Simulation summary

| Crystal | Symmetry | Method | Remark | Result |
|---|---|---|---|---|
| Sc4PdPt2 | I4/mmm | PBEsol | - | bulk modulus K 111 GPa |
| Cs₂PbCl₆ (111) deposited on hexagonal MoTe₂ (0001) | - | r2SCAN+rVV10 | - | interface separation energy 0.289 J m-2; minimum atom–atom distance between film and substrate 3.83 Å; interface dipole Δ 0.579 eV |
| CaZn₂As₂ (0001) deposited on GaAs (111)B | - | r2SCAN+rVV10 | - | interface separation energy 1.42 J m-2; minimum atom–atom distance between film and substrate 2.44 Å; interface dipole Δ 0.321 eV |
| ZrPdAu2 | Pmmn | r²SCAN | - | ΔH_f -0.7 eV/atom |
| monolayer MoSSe (Se side down) on Ag(111) | - | r2SCAN+rVV10 with HSE06 band edges | this method failed a lab check: a barrier's change between two contacts, against spectra | Schottky barrier height for electrons 0.604 eV; Schottky barrier height for holes 1.34 eV |
| bilayer SrCl2O4 | - | r2SCAN+rVV10 | this method failed a lab check: normal stiffness | layer-breathing force constant per unit area (K_z) 59.5 GPa/nm |
| BL Cu₃Te₂O₆Br₂ | - | r2SCAN+rVV10 | this method failed a lab check: normal stiffness | layer-breathing force constant per unit area (K_z) 41.4 GPa/nm |
| HfSiS (001) deposited on AlInN₂ (100) [wurtzite (11-20)] | - | r2SCAN+rVV10 | - | minimum atom–atom distance between film and substrate 2.81 Å; interface dipole Δ -0.130 eV |
| GaSb (110) grown on CuGaS₂ (110) | - | r2SCAN+rVV10 with HSE06 band edges | - | valence band lineup (film measured from the substrate) 0.999 eV; conduction band lineup (film measured from the substrate) -0.571 eV |
| Au (001) on AlF₃ (011̄2) | - | r2SCAN+rVV10 with HSE06 band edges | - | Schottky barrier height for electrons 2.26 eV |
| B2 CaCd | - | r²SCAN | - | elastic shear modulus 20 GPa; elastic modulus (E) 50 GPa |
| YOBr/CdPSe₃ van der Waals heterostructure | - | HSE06 with r2SCAN's spin-orbit shift | - | theoretical bandgap of the bottom layer 2.37 eV; theoretical bandgap of the top layer 5.89 eV |
| Ge0.96875Si0.03125/Ge0.75Si0.25, pseudomorphic on Ge0.75Si0.25(001) | - | HSE06 + spin-orbit coupling | - | conduction band lineup (second layer measured from the first layer) -0.0373 eV; valence band lineup (first layer measured from the second layer) 0.223 eV; theoretical bandgap of the first layer 0.739 eV; theoretical bandgap of the second layer 0.925 eV |
| Cs₂O (0001) deposited on hexagonal MoTe₂ (0001) | - | r2SCAN+rVV10 | - | interface separation energy 0.381 J m-2; minimum atom–atom distance between film and substrate 3.83 Å; interface dipole Δ -2.37 eV |
| CdBr₂/WTeS van der Waals heterostructure | - | r2SCAN+rVV10 with HSE06 band edges | this method failed a lab check: barrier for holes | valence band lineup (bottom layer measured from the top layer) 1.86 eV |
| RbGeI₃ (110) deposited on CuGaS₂ (101) | - | r2SCAN+rVV10 | - | interface separation energy 0.306 J m-2; minimum atom–atom distance between film and substrate 2.67 Å; interface dipole Δ -1.12 eV |
| NbSi₂ (101̄0) deposited on t-ZrO₂ (101) | - | r2SCAN+rVV10 | - | minimum atom–atom distance between film and substrate 1.99 Å; interface dipole Δ -0.444 eV |
| TbNiSb (110) deposited on GaAs (110) | - | r2SCAN+rVV10 | - | interface separation energy 1.36 J m-2; minimum atom–atom distance between film and substrate 2.39 Å; interface dipole Δ -0.989 eV |
| RbSmO₂ (101̄4) grown on rhombohedral Al₂O₃ (112̄3) | - | r2SCAN+rVV10 with HSE06 band edges | 4f levels left out | valence band lineup (film measured from the substrate) 0.534 eV; conduction band lineup (film measured from the substrate) -2.78 eV |
| MoTeSe/WTe₂ van der Waals heterostructure | - | r2SCAN+rVV10 with HSE06 band edges | - | conduction band lineup (top layer measured from the bottom layer) -0.511 eV |
| F-43m GaN(110) on Pnma LaRhO3(100) | - | r2SCAN+rVV10 | - | interface separation energy 2.69 J m-2; minimum atom–atom distance between film and substrate 1.82 Å; interface dipole Δ 0.248 eV |
| Pb (111) on ZnWO₄ (010) | - | r2SCAN+rVV10 | this method failed a lab check: a work of adhesion's change between two substrates | work of interfacial separation per unit area 0.440 J m-2; W_adh (upper limit 2 × metal surface energy) 0.438 J m-2; contact angle 93.4 deg |
| Heusler Fe₂MnSi(331) surface | - | r²SCAN | - | surface energy γ 2.5 J m-2 |
| Pnma SrCaSn(100) on I-42d CuGaS2(103) | - | r2SCAN+rVV10 | - | interface separation energy 1.51 J m-2; minimum atom–atom distance between film and substrate 2.63 Å; interface dipole Δ -3.58 eV |